Computed values

* In-Ga-O in the amorphous phase (In:Ga at. ratio 1:1), Ga atom (bonded to 4 O; 2.42 Å from the defect) at an O vacancy holding two H (charge +2; as one H on metal and a hydroxyl; the missing O was bonded to 1 In and 2 Ga; nearest metals Ga at 1.8 Å, Ga at 1.9 Å, In at 2.4 Å, Ga at 3.4 Å and In at 3.8 Å): LAK on r²SCAN geometries (remark: such values missed their lab check; a learned potential made the glass) quadrupole interaction constant C_Q of the ⁷¹Ga nucleus -24.1 MHz
* one C-for-Si substitution 4.5 Å deep in IrSi(011) with Si termination, b < a < c setting: rev-vdW-DF2 (remark: this method missed its lab check on pure metals) ΔE_f(C_Si) vs. CH4(g) − 2 H2(g) and solid Si 4.97 eV
* zinc-blende Si0.5Ge0.5, point defect V_Si, an ordered alloy, charge -2, spin 1, about C3v symmetry, nucleus: Si with 4 Ge at 2.40 to 2.41 Å, 6.22 Å from the atom with the most spin, mean of 6 alike: PBEsol on HSE06 geometries (remark: the ground state is unsure) local spin population from Voronoi analysis 0.016 electrons
* gas-phase reaction e + InH2I → InHI + H⁺ + 2e: ωB97M-V//ωB97X-D3(BJ) (remark: not checked against measurements) thermochemical threshold at 0 K 16.37 eV
* (111) surface of iridium carrying 1.0 Br per nm² on the terrace, etch step *Ir + *Br → IrBr(g) (the Ir is an adatom, and takes Br from the terrace), A = 1.02 nm² per surface cell: r²SCAN+rVV10 (remark: not checked against measurements; the open-shell product is less sure) overall activation barrier including product desorption (maximum energy increase from any state to a subsequent one) 5.45 eV
* hydroxylated bixbyite In2O3(111) surface with a bridging OH density of 3.4 nm⁻², reaction O-H* + SnMe4 → O-SnMe3* + CH4 (first ligand exchange), lateral cell area of 1.78 nm²: RPBE//r²SCAN+rVV10 (remark: not checked against measurements) energy of adsorption before reaction, with negative values for bound states 0.37 eV, energy of reaction between isolated reactants and isolated products 0.00 eV, ΔE_rxn from the separated reactants to the separated products, at the most favourable site found -0.42 eV, ΔE_rxn from the separated reactants to the adsorbed products, prior to desorption 0.28 eV, energy required to desorb the gaseous product -0.28 eV
* clean TiN (100) facet, reaction HfCl4 → HfCl4* (between the inhibitors) at a full inhibitor layer of butanal (bound by butanal → C4H7O* + ½ H2; 5.6 per nm²), less one molecule per cell,, slab cell with a surface area of 1.78 nm²: rev-vdW-DF2//r²SCAN+rVV10 (remark: not checked against measurements) reaction energy from the separated reactants to the adsorbed products -1.50 eV
* HfI4/Si(100)-(2×1) with OH and H on opposite ends of each dimer and every OH on the same side of the row, associative (non-dissociative) adsorption at 0.85 nm⁻²: rev-vdW-DF2//r²SCAN+rVV10 (remark: not checked against measurements) adsorption energy, defined as E(adsorbate/surface) − E(surface) − E(free adsorbate) -0.97 eV
* the Ru vacancy on Al/Ru-terminated Os2Al3-type Ru2Al3(110), ideal cut: r²SCAN (remark: not checked against measurements; uses lower magnetic states in which it wasn't relaxed; this ideal face wouldn't be stable in equilibrium) effective attempt frequency ν* (Vineyard) for migration along [-110] 14 THz, magnitude of the imaginary mode frequency at the saddle point for the hop along [-110] 2.4 THz
* 2H-WS2 (space group P63/mmc) with Ta replacing 3.12% of the W atoms (5.7×10²⁰ cm⁻³), layered bulk, periodic dopants (q = 0), undoped r2SCAN+rVV10 cell, w/o SOC: LAK on r²SCAN+rVV10 geometries (remark: not checked against measurements) band velocity at the Fermi surface normalized to the undoped band's (corrected for the dopant array's band folding) 0.98, unfolded spectral weight at the Fermi wave vector k_F 84 %, Ta contribution to the band at the Fermi level 5.3 %, contribution of the replaced host atom to the band at the Fermi surface before doping 2.1 %
* individual P adatom on monolayer graphene: transition-state theory on PBEsol (remark: the same calculation in r2SCAN+rVV10 missed its lab check on barriers; functionals disagree on its spin; the prefactor is assumed, and may be tenfold off) adatom hop rate per path along the easy diffusion direction at 25 °C 1.2e+07 s⁻¹, adatom hop rate per path along the easy diffusion direction at 100 °C 2.1e+08 s⁻¹, adatom hop rate per path along the easy diffusion direction at 250 °C 5.9e+09 s⁻¹, adatom hop rate per path along the easy diffusion direction at 400 °C 4.1e+10 s⁻¹
* electron-impact fragmentation of IrOCl2 gas into the cation IrOCl⁺ and the atomic anion Cl⁻: PBE0-D3(BJ)//ωB97X-D3(BJ) (remark: not checked against measurements) thermochemical threshold at 0 K 9.63 eV
* gaseous PF2, name: phosphorus difluoride: ωB97X-D3(BJ) harmonic vibrational frequency of mode 1 of 3 (ascending order) 362 1/cm, harmonic vibrational frequency of mode 2 of 3 (ascending order) 857 1/cm, harmonic vibrational frequency of mode 3 of 3 (ascending order) 876 1/cm
* the gas-phase dissociative electron attachment e⁻ + InMe3(NHMe2) → InMe2(NHMe2)⁻ (as loosely held pieces) + CH3: r²SCAN-D4//ωB97X-D3(BJ) (remark: not checked against measurements) thermochemical threshold at 0 K 1.79 eV
* phosphorus-doped oxide (PSG) with 1 P per 8 Si (Si32P4O74 cell), reaction Si-O + H2O → Si-OH + H-O of one molecule with one Si-O bond, scission of a representative 1.6 Å bond, with 4 O around the attacked silicon and 2 Si subtending 161° at the leaving oxygen: PBE0-D3(BJ) on r²SCAN+rVV10 geometries (remark: the same calculation in r2SCAN+rVV10 missed its lab check on reaction energies; the glass is a bond-switching model) reaction energy relative to the gas-phase molecule and the pristine glass (negative = exothermic) 0.61 eV
* interstitial C near the interface of SiO2 on 4H-SiC(1-100), 0.9 Å into the 4H-SiC from interface 1, bonded to 3 C at charge +2, bonded to 3 C + 1 Si at charge -4: HISS (remark: one site in one model; includes a wider rearrangement of the stack; the defect moves or rebonds away from this site; the same calculation in HSE06 missed its lab check) U_eff = E(q+1) + E(q−1) − 2E(q) at q = +1 1.23 eV, U_eff = E(q+1) + E(q−1) − 2E(q) at q = 0 1.27 eV
* a-In–Ga–Zn–O with cation ratio In:Ga:Zn = 1:1:4, O atom (bonded to 4 Zn; 2.63 Å from the defect) at an O vacancy holding two H (charge 0; as two H on metals; the missing O was bonded to 1 In and 3 Zn; nearest metals Zn at 1.9 Å, Zn at 2.1 Å, Zn at 2.3 Å, In at 2.6 Å and Zn at 3.1 Å): HSE06 on r²SCAN geometries (remark: such values missed their lab check; a learned potential made the glass; the sign means little, as η is near 1) ¹⁷O QCC (C_Q) -2.46 MHz
* gaseous YCl2Br, name: bromodichloroyttrium: PBE0-D3(BJ)//ωB97X-D3(BJ) (remark: not checked against measurements) IE_v 10.58 eV, AIE 10.01 eV, VEA 1.50 eV, EA_ad 1.59 eV, E(neutral) − E(anion) at the anion's equilibrium geometry 1.75 eV
* gaseous Mo(NMe2)4, name: tetrakis(dimethylamido)molybdenum: binary-encounter-Bethe (BEB) theory on Hartree-Fock orbitals with an ωB97M-V threshold (remark: not checked against measurements; its ionization threshold is unsure; Hartree-Fock's electronic state may differ from DFT's) electron-impact ionisation rate coefficient for Maxwellian electrons at kT = 2 eV 2.7e-15 m³/s, electron-impact ionisation rate coefficient for Maxwellian electrons at kT = 3 eV 1.3e-14 m³/s, electron-impact ionisation rate coefficient for Maxwellian electrons at kT = 5 eV 5.9e-14 m³/s, electron-impact ionisation rate coefficient for Maxwellian electrons at kT = 10 eV 2.7e-13 m³/s
* α-cristobalite SiO2(101) with 4.9 single silanols per nm², reaction O-HfCl2(OH)* + H2O → O-HfCl(OH)2* + HCl (co-reactant's ligand exchange; following O-H* + HfCl4 → O-HfCl3* + HCl and then O-HfCl3* + H2O → O-HfCl2(OH)* + HCl; the grafted Hf is bonded to one O and one OH of the surface), 1.63 nm² cell: transition-state theory on rev-vdW-DF2//r²SCAN+rVV10 (remark: r2SCAN+rVV10 missed its lab check on barriers; the products lie above the transition state) log10 of the gas-surface reaction rate in s⁻¹ per free site at a reactant gas pressure of 1 Torr and 100 °C 2.1, log10 of the gas-surface reaction rate in s⁻¹ per free site at a reactant gas pressure of 1 Torr and 200 °C 2.2, log10 of the gas-surface reaction rate in s⁻¹ per free site at a reactant gas pressure of 1 Torr and 300 °C 2.3, log10 of the gas-surface reaction rate in s⁻¹ per free site at a reactant gas pressure of 1 Torr and 400 °C 2.4, base-10 logarithm of the rate constant (s⁻¹) at 100 °C, with the adsorbed state as the initial state 2.6, base-10 logarithm of the rate constant (s⁻¹) at 200 °C, with the adsorbed state as the initial state 5.0
* F on O's site in amorphous In-Ga-Zn oxide (In:Ga:Zn = 10:1:1), charge +1, as a fluoride ion, with F bonded to Ga at 1.98 Å, Zn at 2.12 Å, In at 2.23 Å: r²SCAN (remark: a learned potential made the glass) ω_max of the defect (harmonic, host fixed) 402 1/cm, net atomic charge of that F from Bader analysis -0.80 e
* amorphous InGaZnO4 with a low mass density of 5.24 g cm⁻³, O atom (bonded to 1 In, 1 Ga and 1 Zn; 3.20 Å from the defect) at an O vacancy (charge +2; the missing O was bonded to 1 In, 1 Ga and 1 Zn; nearest metals In at 2.5 Å, Zn at 2.7 Å, Ga at 2.8 Å, Zn at 3.0 Å and In at 3.1 Å): LAK on r²SCAN geometries (remark: such values missed their lab check; a learned potential made the glass) ¹⁷O QCC (C_Q) 4.98 MHz
* molybdenite (MoS2) (P63/mmc), point defect Ti_Mo: HSE06 (remark: this method missed its lab check on levels) ZPL (h⁺ capture at q = -2) 0.83 eV, Franck-Condon shift d_FC for capture of a hole by a center of charge -2 0.02 eV, photoluminescence peak energy for radiative recombination of a valence-band hole with the defect in charge state -2 0.81 eV, emission FWHM at room temperature for hole capture in charge state -2 0.07 eV
* beta-Si3N4 (P63/m), Mn on Si's site, charge -1, spin 2, about Cs symmetry, nucleus: N with 2 Si at 1.69 to 1.70 Å and 1 Mn at 1.85 Å, 1.85 Å from the atom with the most spin: r²SCAN on HSE06 geometries (remark: in a test radical the isotropic part was over 25% off the all-electron value) isotropic part of the nitrogen-14 hyperfine tensor -3.23 MHz, ¹⁴N anisotropic hyperfine constant b (A∥ = a + 2b) -1.00 MHz